DFT results

Formula, Case, Functional, Remark, Mean energy of the Sb p level in the valence band (above the valence band edge) [eV], Bottom of the Sb p level in the valence band (above the valence band edge) [eV], Top of the Sb p level in the valence band (above the valence band edge) [eV], Filling of the Sb p level in the valence band [%], Share on Sb of the Sb p level in the valence band [%]
F-43m CdTe containing 4.5×10²⁰ cm⁻³ of Sb_Te defects (3.12% of Te sites), "ordered doping with neutral centers, lattice parameters constrained to undoped r2SCAN+rVV10 values, excluding spin-orbit coupling", TASK on r²SCAN geometries, not checked against measurements, -0.27, -0.41, -0.15, 98, 29